PBEsol gives orthorhombic ZnCd7S2Se4Te2 (Imm2) a mixing energy relative to Cd4SSe2Te and Zn4SSe2Te in the Amm2 structure of 20.32 meV atom⁻¹.